DFT results

Formula  Space group  Functional  Result
BeCN2  #122  r²SCAN shifted to the HSE06 gap  n_o(589 nm) 1.72; RI at 589 nm (along c) 2.36
Pd2TiMg3  #227  r2SCAN meta-GGA  absolute value of the nuclear quadrupole coupling constant of titanium 24.1 MHz; Ti NQR frequency ν_NQR (highest line) 5.17 MHz; principal EFG component V_zz at the Pd site -4.68 ×10²¹ V/m²; (V_xx − V_yy)/V_zz at the Pd site 0.00; absolute value of the nuclear quadrupole coupling constant of palladium 74.7 MHz; Pd NQR frequency ν_NQR (highest line) 22.4 MHz